Calculated properties

At the r2SCAN+rVV10 level, tsumoite (bismuth monotelluride) shows a net moment of 0.00 μB per atom.
At the r2SCAN+rVV10 level, rhombohedral PbNaCl3 [R-3] shows a net moment of 0.00 μB per atom.